Computed values

Si(111), with one H on each top Si atom, etch step (*Si)GeF3 + H2O(g) → *SiH + GeF3(OH)(g) (H2O breaking the last Ge-Si back bond), 1.15 nm² cell / HSE06-D3(BJ)//r²SCAN+rVV10 with a CCSD(T) cluster correction (remark: not checked against measurements) / pre-reaction adsorption energy (negative = favorable) -0.23 eV / overall reaction energy (isolated reactants to isolated products) 0.47 eV / reaction energy ΔEr (free reactants to adsorbed products, desorption excluded) 0.20 eV / E_des of the gaseous product 0.27 eV
amorphous SiO2 surface with an OH density of 4.1 nm⁻², etch step (*O)SiF3 + HF(g) → *OH + SiF4(g) (HF breaking the last Si-O back bond; once the site has reacted with 2 HF), initial bond lengths at one Si site: Si–F 1.56, 1.57, 1.57 Å, Si–O 1.60 Å, cell area 1.45 nm² / r²SCAN+rVV10 (remark: not checked against measurements; one patch of a glass that a learned potential made; one site of one small amorphous model; the surface is metastable, as it has a lower form) / pre-reaction adsorption energy, negative for a bound state -0.55 eV / overall reaction energy, separated reactants to separated products -0.02 eV / energy of the separated products relative to the separated reactants, at the most favourable site found -0.21 eV / energy of the adsorbed products relative to the separated reactants, before desorption -0.43 eV